Simulation summary

Formula	Symmetry	System	Theory	Remark	Result
aqueous conversion of [Ga(H2PO4)(OH)(H2O)4]⁺ (octahedral, singlet, ligand bound by 1 phosphoryl O, protonated at phosphoryl O ×2) to [Ga(HPO4)(H2O)4]⁺ (octahedral, singlet, ligand bound by 2 phosphoryl O, protonated at phosphoryl O)	-	balanced by liquid water; ligand, in any protonation state: phosphate	ωB97M-V/SMD//B3LYP-D4 with no outer waters	not checked against measurements	change in standard Gibbs free energy at 25 °C 19.3 kJ mol⁻¹
SiO₂/Si(110)	-	Si dangling bond (backed by three Si, a centre of the Pb family) near the interface, 0.9 Å into the Si from interface 1, total charge 0, reaction: Si• + HCl → Si-Cl + H	DFT-HSE06	one path at one site in one model; the released atom ends up bonded, not free; not checked against measurements	IS energy referenced to the separated reactants, neutral dangling bond and gas-phase HCl 1.12 eV; apparent activation energy relative to the separated neutral dangling bond and gas-phase HCl 1.38 eV; final-state energy relative to the isolated neutral dangling bond and gas-phase HCl 0.15 eV; energy of the separated products relative to the separated reactants 0.83 eV
gaseous HfCl4(CO)⁺	-	doublet, cation of: carbonyltetrachlorohafnium	ωB97X-D3(BJ)	-	zero point energy (ZPE) 0.334 eV; lowest harmonic frequency 45 cm-1; ω_max (harmonic) 2362 cm-1
gas-phase reaction MoO2Br2 + HOSiH2OSiH2OH → MoO(OSiH2OSiH2OH)(OH)Br2	-	second reactant: a molecular model of a pair of neighbouring silanols; surface modeled: silica	ωB97X-D3(BJ)	the new group bends back onto the metal, which a surface may not allow	Δ_rS(298 K, 1 bar) -210.7 J/(mol K); zero-point energy correction to the reaction enthalpy 7.1 kJ mol⁻¹
gaseous PCl2(OtBu)⁺	-	doublet, cation of: (tert-butoxy)dichlorophosphine	ωB97X-D3(BJ)	-	shortest center-to-ligand P-Cl distance 1.952 Å; center-to-ligand d_max(P–Cl) 1.968 Å; d(P–O) 1.524 Å; angle between two P–Cl bonds 109 °; smallest ∠(Cl–P–O) 108 °; maximum Cl-P-O angle 114 °
fluorine-on-oxygen substitutional defect in amorphous indium-gallium-zinc oxide (In:Ga:Zn molar ratio of 5:1:3)	-	O site whose first coordination shell was In, Zn, In and In at 2.07, 2.15, 2.23 and 2.34 Å, respectively	HSE06 (relaxed in HSE06)	a learned potential made the glass; not checked against measurements; one site in one model; may include the glass's own relaxation; includes a lasting rearrangement of the glass	(+1/-1) charge transition level below the CBM -1.00 eV
amorphous oxide with a metal composition of In:Ga:Zn = 3:1:2	-	O atom (bonded to 2 In, 1 Ga and 1 Zn; 3.18 Å from the defect) at an O vacancy holding one H (charge +1; as H on metal; the missing O was bonded to 2 In and 1 Ga; nearest metals In at 2.0 Å, In at 2.4 Å, Ga at 2.4 Å, Ga at 3.2 Å and Zn at 3.5 Å)	LAK on r2SCAN geometries	such values missed their lab check; a learned potential made the glass	¹⁷O QCC (C_Q) 3.21 MHz
vacant O site in amorphous InGaZnO₄	-	model 5 (168 atoms/cell)	r2SCAN + transition-state theory	a learned potential made the glass; not checked against measurements; corrected for the glass's own relaxation	trap-limited defect diffusivity at 100 °C as log10(D in cm²/s), E_F at the CBM, trapping in charge state 0 -17.8; trap-limited defect diffusivity at 200 °C as log10(D in cm²/s), E_F at the CBM, trapping in charge state 0 -14.4; trap-limited defect diffusivity at 300 °C as log10(D in cm²/s), E_F at the CBM, trapping in charge state 0 -12.1; trap-limited defect diffusivity at 400 °C as log10(D in cm²/s), E_F at the CBM, trapping in charge state 0 -10.5
aqueous cleavage of the Si-Cl bond of Si(OSiH3)3-Cl (a cluster model of SiO2 with leftover Cl) by HF	-	3 additional explicit water molecules, 1 M etchant, direct pathway without adduct formation	r2SCAN-D4/SMD//B3LYP-D4	this method missed its lab check; the change with temperature is unreliable	log10(k_Eyring/s⁻¹) per bond at 80 °C with 1 mol/L etchant 3.8
zinc-blende AlP	F-43m	interstitial Ni	r2SCAN with HSE06 band edges	a lower state may be missing	zero-phonon line (ZPL) for electron capture at q = +1 1.53 eV; relaxation energy for electron capture in charge state +1 0.22 eV; mean phonon energy ħω for electron capture at q = +1 42 meV; Huang–Rhys factor (lower bound) for electron capture in the +1 charge state 5.1; classical nonradiative multiphonon (NMP) barrier for electron capture in charge state +1 1.99 eV; 300 K emission peak width (FWHM) for capture of a CBM electron by the +1 charge state 0.27 eV
the reaction AlH2(Cp)* → AlH2* + (Cp)* on Al-terminated Al3Ta(110)	-	-	RPBE//rev-vdW-DF2	-	reaction barrier measured from the adsorbed reactant 0.92 eV; apparent activation energy relative to the gas-phase reactant -0.64 eV
bare W(110) surface	-	reaction [S]* + Hf(NEtMe)4 → NEtMe* + [S]Hf(NEtMe)3* (Hf(NEtMe)4 = tetrakis(ethylmethylamido)hafnium) at a full inhibitor layer of butanethiol (bound by BuSH → C4H9* + S* + ½ H2; 2.7 per nm²), 1.48 nm² surface unit cell	optB88-vdW//r2SCAN+rVV10	not checked against measurements; an unconfirmed saddle; its electronic state is in doubt	activation energy from the adsorbed state 1.47 eV
non-polar orthorhombic (Pbcn) ZrO2 with Sn on 18.8% of the cation sites	-	stress-free, one quasi-random Zr26Sn6O64 cell	DFT-PBEsol	not checked against measurements	pseudocubic lattice parameter, shortest axis 4.963 Å; intermediate pseudocubic lattice parameter 5.194 Å; longest pseudocubic lattice constant 5.669 Å
α-cristobalite SiO2(101) with 4.9 NH2 per nm²	-	band of the twist of CH2 bonded to C and N (3 modes per cell) at the reacting site after the step N-H* + Hf(NEtMe)4 → N-Hf(NEtMe)3* + HNEtMe, 1.6 nm² cell	DFT-PBEsol	such values missed their lab check in r2SCAN+rVV10; one of several forms of this termination; the product may have lower forms	harmonic vibrational frequency (intensity-weighted average) 1270 cm-1
Gd-doped wurtzite Al₀.₆₇Sc₀.₃₃N with Gd on 2.08% of cation sites	-	σ = 0, single SQS configuration, Al₃₁Sc₁₆GdN₄₈	r2SCAN+rVV10	-	crystallographic density 3.544 g/cc; effective IR-active phonon frequency for E ⊥ c 605 cm-1; effective polar phonon frequency along c 488 cm-1
ZrCp(NMe2)3 adsorbed on Mo(110), with half a layer of O in threefold hollows (2×1)	-	coverage 0.89 per nm², reacted: split into ZrC9H17N2 (on Mo and O) and C2H6N (on Mo), 1 Zr-N bond opened	r2SCAN+rVV10	not checked against measurements; other products may be lower	E_ads for reactive adsorption from the gas phase (negative if exothermic) -3.35 eV
o-HfO₂ (Pbcn)	-	in-plane lattice fixed to the polar phase's (001) plane at 0% biaxial strain, most stable orientation of this phase	DFT-r2SCAN	not checked against measurements	pseudocubic lattice parameter, shortest axis 5.030 Å; intermediate pseudocubic lattice parameter 5.247 Å; longest pseudocubic lattice constant 5.639 Å
the aqueous cleavage of the Si-N bond of Si(OH)3-N(SiH3)2 (a cluster model of silicon nitride) by acid hydrolysis with H3O⁺	-	3 further explicit waters, etchant at 1 mol/L, associative path	LC-ωPBE-D3(BJ)/SMD//B3LYP-D4	this method missed its lab check; ωB97M-V's Si-N barriers are far below those from measured etch rates	Gibbs free energy barrier at 25 °C (largest rise from the reactants or any preceding minimum) 74.6 kJ mol⁻¹; log10(k_Eyring/s⁻¹) per bond at 25 °C with 1 mol/L etchant -0.3
TiN(111) surface with a full O monolayer at bulk-continuation N sites, one in three O present as O-H	-	reaction O-H* + HfCpCl3 → O-HfCl3* + CpH (HfCpCl3 = trichloro(cyclopentadienyl)hafnium), 0.93 nm² surface unit cell	r2SCAN+rVV10	-	Bader partial charge on the reacting H atom in the transition-state structure 0.48 e; Bader partial charge on the reacting Hf atom in the transition-state structure 2.46 e
reaction Me-amd* → CH3NC(CH2)NCH3* + H* on Si-terminated NiSi2(111)	-	Me-amd: N,N'-dimethylacetamidinate	harmonic transition-state theory on RPBE//rev-vdW-DF2	-	log₁₀ of the forward rate constant k_f (s⁻¹) at 200 °C 2.1; log₁₀ of the forward rate constant k_f (s⁻¹) at 300 °C 3.9; log₁₀ of the forward rate constant k_f (s⁻¹) at 400 °C 5.2; 300 °C reverse rate constant per site at unit coverages, log10(k/s⁻¹) 7.2
gas-phase reaction HfI4 + NH3 → HfI3(NH2) + HI	-	-	CCSD(T)//PBE0-D3(BJ)	not checked against measurements	reaction enthalpy at 298 K 62.8 kJ mol⁻¹
hydroxylated α-Al₂O₃(11̄02) surface with 4.1 terminal and 4.1 bridging OH groups per nm²	-	surface O atom (bonded to 4 Al; 3.5 Å below the surface's top heavy atom; O-Al 1.85 to 1.97 Å; one of 5 alike)	r2SCAN ΔSCF on r2SCAN+rVV10 geometries	-	O 1s ionization potential (IP, relative to vacuum, aligned to one experimental line) 536.12 eV; ΔE_B(O 1s) relative to the substrate line 0.30 eV; initial-state term of ΔE_B(O 1s) relative to the substrate line 0.15 eV; relaxation contribution to the O 1s chemical shift with respect to the substrate peak 0.15 eV
amorphous In-Ga-Zn oxide (In:Ga:Zn = 2:1:1)	-	O atom (neighbours Ga at 1.84 Å (which has 3 O), In at 2.13 Å (6 O), In at 2.15 Å (6 O); 3.07 Å from the defect) at an O vacancy (charge 0; the missing O was bonded to 1 In, 1 Ga and 1 Zn; nearest metals Zn at 1.5 Å, Ga at 1.7 Å, In at 2.1 Å, Ga at 2.9 Å and Zn at 3.5 Å), 1 eV broadening, energy scale calibrated to ZnO's measured peak	r2SCAN with a full core hole	not checked against measurements; a learned potential made the glass	absolute height of the 1st of 4 peaks in the oxygen K-edge absorption spectrum 0.98 Mb; cross section at the 2nd of 4 maxima in the O K-edge NEXAFS 0.70 Mb; maximum cross-section of the 3rd of 4 peaks in the O K-edge absorption spectrum 0.79 Mb; maximum cross-section of the 4th of 4 peaks in the O K-edge absorption spectrum 0.46 Mb
a single H adatom on Cu(100)	-	-	r2SCAN+rVV10	not checked against measurements	adatom adsorption energy, E_ads = E(slab+atom) − E(slab) − E(atom) -2.625 eV